Within r2SCAN+U, trigonal RbW3Cl9 (P-3, trigonal) is found to have an electron mass m* in the basal (ab) plane of 27 m₀ and a c-axis electron effective mass of 14 m₀.
rhombohedral Rb4KTl3Br8 (R-3m, rhombohedral) was studied in r2SCAN+rVV10, where its electron mass m* in the basal (ab) plane equals 0.44 m₀ and its c-axis electron effective mass equals 0.88 m₀.
orthorhombic Ba5Ru2O10 (C222_1, orthorhombic) was studied in DFT (r2SCAN), where its electron effective mass along b equals 2.2 m₀ and its electron effective mass along a equals 6.3 m₀.
monoclinic Na5Hf2F13 (C2/m, monoclinic) was studied in DFT (r2SCAN), where its electron effective mass along b equals 0.67 m₀, its me* (11° from [001]) equals 0.68 m₀ and its effective mass of conduction electrons along a direction inclined 11° to the reciprocal lattice vector a* equals 0.74 m₀.